Computed values

crystal; symmetry; method; result
Gd5V2O12 (gadolinium vanadium oxide); No. 5; r2SCAN+U; "average self-force constant of Gd 223 N/m; average self-force constant of V 417 N/m; average self-force constant of O 184 N/m"
U-Os-Al compound U2OsAl3; No. 194; DFT-r2SCAN; "average self-force constant of U 120 N/m; average self-force constant of Os 149 N/m; average self-force constant of Al 134 N/m"
Ba3SnP3; P21/c; r2SCAN+rVV10; "average self-force constant of Ba 56 N/m; average self-force constant of Sn 162 N/m; average self-force constant of P 86 N/m"
ordered In0.75Ga0.25Sb; No. 121; r2SCAN+rVV10; "average self-force constant of In 113 N/m; average self-force constant of Ga 118 N/m; average self-force constant of Sb 136 N/m"